According to hybrid DFT (HSE06), Sn₂Pb₄S₂TeSe₃ (No. 5) (remark: doubtful) has a mean electron effective mass of 0.14 electron masses. At the r2SCAN+D3(BJ) level, KLaSn2O6 (C2/m) shows a mean electron effective mass of 0.47 electron masses. At the DFT (r2SCAN) level, MgSeO₄ (No. 31) shows a mean electron effective mass of 0.51 electron masses. At the DFT (PBEsol) level, Pb₄O₂SBr₂ (No. 12) shows a mean electron effective mass of 0.25 electron masses. At the r2SCAN-L level, LiH3SO (C2/m) shows a mean electron effective mass of 0.54 electron masses. At the DFT (r2SCAN) level, AlGaBaS₄ (No. 125) shows a mean electron effective mass of 0.40 electron masses. At the MGGAC level, Ba3Sr3S2Se4 (Cm) (remark: doubtful) shows a mean electron effective mass of 0.43 electron masses. According to PBEsol+SOC, YLi₂NaP₂ (No. 164) has a mean electron effective mass of 0.41 electron masses. At the mTASK level, InSc₃O₆ (No. 164) shows a mean electron effective mass of 0.61 electron masses. At the DFT (r2SCAN) level, CaBaPI (No. 160) shows a mean electron effective mass of 0.49 electron masses. At the DFT (r2SCAN) level, SnCaAg₂S₄ (No. 121) shows a mean electron effective mass of 0.26 electron masses. At the vdW-DF2 level, Zn₂CdMgO₄ (No. 65) shows a mean electron effective mass of 0.16 electron masses.